[TM] MnPt₂Ni₃ (Pmmm, #47): D(E) averaged from about 0.2 eV below to about 0.2 eV above EF = 1.139 states/eV per atom, DOS spin polarization near EF = -16.37 %, maximum spin magnetic moment on a single atom = 3.320 Bohr magnetons
[LDA] L12 FePt₃ (Pm-3m, #221), +0.8% biaxial strain in the (001) plane (remark: not the ground state): total magnetic moment per atom = 1.0 μB/atom; vs observed: unstrained FePt3 (disordered fcc, Fm-3m): saturation moment per atom = 1 μB (disordered by cold working, low temperature)